| Crystal | Space group | Theory | Total magnetic moment per atom [μ_B/atom] |
|---|---|---|---|
| Ba$_2$ScGaO$_5$ | Cmcm | r²SCAN | 0.00 |
| NaBaRhSi | P4/nmm | r2SCAN+rVV10 | 0.00 |
| RbBiF$_4$ | P2$_1$/m | r²SCAN | 0.00 |
| Y$_7$S$_8$ | Fm-3m | r2SCAN+rVV10 | 0.00 |